DFT results

We ran rigid-ion Morse (force field) on Zn2MgO3 (Cm) ((010) biaxial strain, ε = +1%) and found that its E(ε) − E(0) is 1.089 meV atom⁻¹ and its average of the two in-plane principal stresses (tension taken as positive) is 1.525 GPa.

We ran DFT (PBE) on MoW2N3 (P3m1) ((0001) biaxial strain, ε = -1%) (remark: doubtful) and found that its E(ε) − E(0) is 3.382 meV atom⁻¹.

We ran DFT (PBE) on a sheet of SnSe2 (+0.5% biaxial strain in its plane) and found that its E(ε) − E(0) is 0.463 meV atom⁻¹ and its mean normal membrane stress (tension positive) is 0.359 N/m.

We ran rev-vdW-DF2 on SnGeSe2 (R-3m) (+5.4% [11-20]/[1-100] shear strain) and found that its E(ε) − E(0) is 8.576 meV atom⁻¹ and its shear stress is 1.961 GPa.

We ran GFN1-xTB (tight binding) on a sheet of Pt3SeS5 (+2.25% biaxial strain in its plane) and found that its E(ε) − E(0) is 8.892 meV atom⁻¹ and its mean normal membrane stress (tension positive) is 1.631 N/m.

We ran DFT (r2SCAN) on Ti2TaC2Si (P3m1) (+3% [1-100]/[11-20] shear strain) and found that its E(ε) − E(0) is 4.029 meV atom⁻¹ and its shear stress is 3.570 GPa.

When YSi2TaO8 (I-4m2) (uniaxially strained by +2% along [100], zero transverse strain) is calculated with SevenNet-l3i5 (machine-learned potential), the E(ε) − E(0) is 5.024 meV atom⁻¹ and the longitudinal stress in uniaxial tension (+) or compression (−) is 6.759 GPa.

When Ga4In2PAs5 (Pm) (+2.4% (001) biaxial strain, out-of-plane dimension fixed) is calculated with DFT (PBE), the E(ε) − E(0) is 11.82 meV atom⁻¹ and the average of the two in-plane principal stresses (tension taken as positive) is 3.051 GPa.